Q: What does DFT-PBEsol give for Ni1 Pt3 Ta6 (space group Amm2) (biaxial ε_∥ = +0.75%, (100) plane)?
A: The average volume per atom is 16.4 A^3/atom.